When RbTiIO6 (P312, #149) is calculated with r²SCAN, the calculated Kane energy of the transition across the least direct gap is 0.04 eV.
When beta-silver tetraiodomercurate is calculated with r2SCAN+rVV10, the calculated Kane energy of the transition across the least direct gap is 3.15 eV.
We ran r²SCAN on Ca4SnTe5 (I4/m, #87) (gap: HSE06, wavelength: 589, thickness: 500) and found that its calculated Kane energy of the transition across the least direct gap is 6.44 eV.
When TiNbSbO6 (P-1, #2) is calculated with r²SCAN, the calculated Kane energy of the transition across the least direct gap is 0.00 eV.
When GeAsSe (Cmc2_1, #36) is calculated with r2SCAN+D4, the calculated Kane energy of the transition across the least direct gap is 0.15 eV.
When Ca4SbBr5 (C2/m) is calculated with r2SCAN+rVV10, the calculated Kane energy of the transition across the least direct gap is 1.07 eV.
When BaAs2 (P2_1/c, #14) is calculated with r2SCAN+rVV10, the calculated Kane energy of the transition across the least direct gap is 0.34 eV.
When SrGa2AsH2 (Cm, #8) is calculated with r²SCAN, the calculated Kane energy of the transition across the least direct gap is 12.59 eV and the calculated height of the onset of absorption above the band gap is 0.06 eV.
We ran r²SCAN on InSn2F5 (P-1, #2) and found that its calculated Kane energy of the transition across the least direct gap is 1.90 eV.
When K3InP2 (Ibam, #72) is calculated with r2SCAN+rVV10, the calculated Kane energy of the transition across the least direct gap is 0.00 eV.
When Ruddlesden-Popper cesium tetrachlorocadmate is calculated with r2SCAN+rVV10, the calculated Kane energy of the transition across the least direct gap is 1.75 eV.
We ran r2SCAN+rVV10 on KAlH2F2 (P4/mmm, #123) (gap: HSE06, wavelength: 589, thickness: 500) and found that its calculated Kane energy of the transition across the least direct gap is 4.37 eV.
We ran r²SCAN on SnClF (tin(II) chloride fluoride) (Pnma, #62) and found that its calculated Kane energy of the transition across the least direct gap is 0.08 eV.
When KNbMoO6 (P1, #1) is calculated with r²SCAN, the calculated Kane energy of the transition across the least direct gap is 0.00 eV.
When SrSbBr2F5 (P-1, #2) is calculated with r2SCAN+rVV10, the calculated Kane energy of the transition across the least direct gap is 0.25 eV.
When Rb3TeF (Pm-3m) is calculated with r²SCAN, the calculated Kane energy of the transition across the least direct gap is 6.15 eV.
We ran r2SCAN+rVV10 on InTaOBr4 (C2, #5) and found that its calculated Kane energy of the transition across the least direct gap is 1.00 eV.
We ran r²SCAN on SrInAsO (R3m, #160) and found that its calculated Kane energy of the transition across the least direct gap is 7.14 eV and its calculated height of the onset of absorption above the band gap is 0.05 eV.
When Na2HfF6 (sodium hexafluorohafnate) (P-31m, #162) (gap: HSE06, wavelength: 589, thickness: 500) is calculated with r²SCAN, the calculated Kane energy of the transition across the least direct gap is 1.91 eV.
When cubic cadmium fluoride is calculated with r2SCAN+rVV10, the calculated Kane energy of the transition across the least direct gap is 0.00 eV.
When Rb2HgCl4 (P4/mmm, #123) is calculated with r2SCAN+rVV10, the calculated Kane energy of the transition across the least direct gap is 0.00 eV.
We ran r2SCAN+rVV10 on CsInBr3 (Fm-3m, #225) (gap: HSE06, wavelength: 589, thickness: 500) and found that its calculated Kane energy of the transition across the least direct gap is 2.79 eV.
When PtSi3P2 (P1, #1) is calculated with r2SCAN+rVV10, the calculated Kane energy of the transition across the least direct gap is 0.40 eV.
When BaCuScS3 (Cmcm) is calculated with r²SCAN, the calculated Kane energy of the transition across the least direct gap is 0.00 eV.
When POBr9 (P-1) is calculated with r2SCAN+D4, the calculated Kane energy of the transition across the least direct gap is 0.00 eV.
When Ga3AlSe4 (P3m1, #156) is calculated with r²SCAN, the calculated Kane energy of the transition across the least direct gap is 3.09 eV and the calculated height of the onset of absorption above the band gap is 0.66 eV.
When WS2 (R-3m) (gap: HSE06, wavelength: 589, thickness: 500) is calculated with r2SCAN+D4, the calculated Kane energy of the transition across the least direct gap is 4.03 eV.
We ran r2SCAN+rVV10 on CsAu3Te2 (P-3m1, #164) and found that its calculated Kane energy of the transition across the least direct gap is 1.10 eV.
We ran r2SCAN+D4 on ZrNCl (zirconium nitride chloride) (P4/nmm, #129) and found that its calculated Kane energy of the transition across the least direct gap is 0.02 eV and its calculated height of the onset of absorption above the band gap is 0.34 eV.
We ran r²SCAN on delafossite CuAlO2 (R-3m) and found that its calculated Kane energy of the transition across the least direct gap is 3.05 eV.
When As8O11 (P1, #1) is calculated with r²SCAN, the calculated Kane energy of the transition across the least direct gap is 0.07 eV.
When NASICON-type NaTi2(AsO4)3 is calculated with r²SCAN, the calculated Kane energy of the transition across the least direct gap is 0.00 eV.